DFT results

| compound | space group | system | theory | remark | result |
|---|---|---|---|---|---|
| tetragonal Ni₅Pd₃ | No. 123 | (001)-oriented surface | the study of adsorption in HSE06+D4 (starting from r2SCAN's structures) | on one of two sides that nearly tie | adsorption energy E_ads of OH calculated using HSE06 with the D4 dispersion correction 0.59 eV; Cl adsorption energy (HSE06+D4) -1.09 eV; HSE06+D4 adsorption energy difference ΔE_Cl* − ΔE_OH* -1.68 eV |
| SrPt2Al3 | C2/m | (20-1) surface | the study of adsorption in HSE06+D4 (starting from r2SCAN's structures) | - | adsorption energy E_ads of OH calculated using HSE06 with the D4 dispersion correction -1.74 eV; Cl adsorption energy (HSE06+D4) -2.34 eV; HSE06+D4 adsorption energy difference ΔE_Cl* − ΔE_OH* -0.60 eV |
| cubic NiO | - | (100)-oriented surface, slab: large | the study of adsorption in HSE06+D4 (starting from r2SCAN's structures) | - | adsorption energy E_ads of OH calculated using HSE06 with the D4 dispersion correction 1.828 eV |
| La2W2O9 | P-1 | (100) surface | the study of adsorption in HSE06+D4 (starting from r2SCAN's structures) | - | adsorption energy E_ads of OH calculated using HSE06 with the D4 dispersion correction 2.35 eV |
| Pd3P | Pnma | (101) surface | the study of adsorption in HSE06+D4 (starting from r2SCAN's structures) | - | adsorption energy E_ads of OH calculated using HSE06 with the D4 dispersion correction 0.13 eV; O adsorption energy (HSE06+D4) 0.66 eV; HSE06+D4 adsorption energy difference ΔE_O* − ΔE_OH* 0.53 eV |
| monoclinic Nb₂O₈TiZn | No. 3 | (101)-oriented surface | the study of adsorption in HSE06+D4 (starting from r2SCAN's structures) | - | adsorption energy E_ads of OH calculated using HSE06 with the D4 dispersion correction 0.58 eV |